First-principles data

Compound  Case  Method  Remark  Quadrupole coupling C_Q of ⁶⁷Zn [MHz]
amorphous InGaZnO4 (cooled at 3 K/ps)  Zn atom (bonded to 4 O at 1.88 to 2.23 Å), defect-free, quenched sample 8  r2SCAN with semicore states  such values missed their lab check; a learned potential made the glass  31.9